Computed values

| Compound | Symmetry | Theory | Formation energy from the elements [eV/atom] |
|---|---|---|---|
| ordered Cs₀.₂₅Rb₀.₇₅O | No. 5 | DFT-LDA | -1.22 |
| MgB₂GeN₄ | No. 121 | DFT (PBEsol) | -0.58 |
| Pb₄SbSe₂Br | No. 139 | PET-OMAD-S (machine-learned potential) | -0.40 |
| LiYSeTe | No. 160 | r2SCAN meta-GGA | -1.75 |